crystal, case, functional, indium-115 quadrupole coupling constant eQV_zz/h [MHz], quadrupolar asymmetry parameter η_Q, spin-up minus spin-down electron count in the atom's Voronoi cell [electrons], site-projected net spin of s character (PAW sphere) [electrons], local p-channel spin population (PAW-sphere projection) [electrons], atomic d spin population ρ_d (PAW sphere) [electrons]
bixbyite In2O3, "ruthenium-for-indium substitution (RuIn), charge +1, spin 1, on the In site with 6 O at a mean 2.18 Å, about Ci symmetry, nucleus: In with 6 O at 2.11 to 2.22 Å, 3.83 Å from the atom with the most spin, mean of 2 alike", HSE06, -141, 0.32, 0.003, 0.001, 0.001, 0.001